{"compound": "T-phase (P42/nmc) ZrO2 (101) film with 6 layers of metal ions and vacuum on both sides", "system": "planes indexed in a 3.6 Å × 3.6 Å × 5.2 Å cell, no surface passivation, 2 substitutional Nd (Zr site, 2nd cation layer) and 1 vacant O site per 45 Å² cell", "method": "LDA on r2SCAN+rVV10 geometries", "remark": "the same calculation in r2SCAN+rVV10 missed its lab check; the doped film is only metastable with the dopants in the middle; includes a rearrangement of a face with the dopants in the middle", "segregation energy from the film's middle (negative if favorable) [eV per Nd]": -0.407}